According to DFT (r2SCAN), Au substituting for Pd in La2Ir3PdAl4 (P-4m2) (1 in 4) has a density of states N(E) averaged over approximately E_F ± 0.4 eV of 0.624 states/eV per atom.

At the DFT (r2SCAN) level, the (010) surface of NbLaO₄ (#13) (17.0 Å thin film) shows a surface energy per unit area of 1.11 J/m².

At the hybrid DFT (HSE06) level, Al on the Be site (Al_Be) (site 1 of 2) in BeP₂ (#15) (site fraction 1/8) (remark: doubtful: it includes the strain energy of another functional's geometry) shows an energy of substitution of 1.09 eV.

At the DFT (r2SCAN) level, Sb substituting for Co in L12 TaCo3 (Pm-3m) (1 in 24) shows a density of states N(E) averaged over approximately E_F ± 0.4 eV of 0.715 states/eV per atom.

According to hybrid DFT (HSE06), the (110) surface of CuY₂O₄ (#64) (12.3 Å thin film) (remark: doubtful: it includes the strain energy of another functional's geometry) has a surface energy per unit area of 1.52 J/m².

According to DD-r²SCANH, a neutral vacancy on the Te sublattice (V_Te) (site 1 of 2) in ScSb₃Se₄Te₂ (#1) (supercell of 30 atoms) has a computed largest eigenvalue gap in the neighborhood of the Fermi level of 0.856 eV and a computed electronic gap between occupied and empty levels of 0.856 eV.

At the DFT-LDA level, AuPd₂Ca₃ (#123) (remark: doubtful) shows a density of states N(E) averaged over approximately E_F ± 0.2 eV of 0.411 states/eV per atom.

At the DFT (r2SCAN) level, In substituting for Ti in beta-Ti3Au (Pm-3n) (1 in 24) shows a density of states N(E) averaged over approximately E_F ± 0.4 eV of 1.012 states/eV per atom.

At the DFT (PBEsol) level, the (100) surface of Ni₂YbB₂C (#139) (6.9 Å thin film) shows a surface energy per unit area of 2.34 J/m².

At the BEEF-vdW level, RbICl (#2) shows a computed largest eigenvalue gap in the neighborhood of the Fermi level of 2.084 eV and a computed electronic gap between occupied and empty levels of 2.084 eV.

At the DFT-LDA level, Be on the Ga site (Be_Ga) in hexagonal GaTe (site fraction 1/16) shows an energy of substitution of 0.52 eV.

According to DFT (PBEsol), the (010) surface of Cs₂Se (#43) (19.2 Å thin film) has a CBM depth below vacuum of 0.95 eV.

According to r²SCAN+rVV10, PtMnSe₂S₂ (#10) (remark: not the ground state) has a magnetic moment of 0.50 μB per atom.

At the MS1 level, CrMnYSi₂ (#119) shows a density of states N(E) averaged over approximately E_F ± 0.4 eV of 0.450 states/eV per atom, a spin polarization ratio near the Fermi energy of 9.66 % and a largest on-site spin moment of 3.393 Bohr magnetons.

According to DFT (r2SCAN), a neutral vacancy on the Nb sublattice (V_Nb) (next to 8 Nb) in RhNb₃ (#123) (supercell of 32 atoms) has a density of states N(E) averaged over approximately E_F ± 0.4 eV of 0.878 states/eV per atom.

According to DFT (r2SCAN), Si substituting for As (site 1 of 3) in B6PAs3Sb2 (P3m1) (1 in 12) has an energy of substitution of 0.62 eV.